First-principles data

compound; system; functional; remark; result
Si(100)-(2×1) surface made up of H–Si–Si–OH dimers with all OH groups on one side of the row; "band of the Si-O stretch of O bonded to Hf and Si (mixed with the Hf-O stretch of O bonded to Hf and Si; one mode per cell) at the reacting site after the step O-H* + Hf(NEtMe)4 → O-Hf(NEtMe)3* + HNEtMe, 1.2 nm² supercell"; DFT-PBEsol; "not checked against measurements; the product may have lower forms; rough, from few k-points"; IR band intensity per simulation cell (sum over both field directions parallel to the surface) 160 km/mol
low-cristobalite SiO2(101) (single-silanol coverage: 4.9 nm⁻²); band of the O-H stretch of hydrogen-bonded OH bonded to Si (one mode per cell) at the reacting site after the step Mo(CO)6 → Mo(CO)5* + CO, 1.6 nm² supercell; r2SCAN+rVV10; "not checked against measurements; the product may have lower forms"; absolute IR intensity A per cell (E-field perpendicular to the surface) 170 km/mol